Simulation summary

[DFT-r2SCAN] ferroelectric orthorhombic hafnium(IV) oxide, carbon replacing oxygen, on O bonded to 4 Hf at 2.18 Å on average, magnetization 0 μB per cell at charge +4 and 1 μB per cell at charge +3, not the lowest-energy form at charge +3 (remark: it has rearranged away from the named sites; from an extrapolated curve; such barriers missed their lab check, and real ones can be far lower): ΔEb for electron capture, q = +4 (classical, from potential energy curves along the configuration coordinate) = 0.01 eV, Marcus activation energy for electron capture by the defect in charge state +4 = 0.00 eV, Marcus barrier for hole capture in charge state +3 = 1.10 eV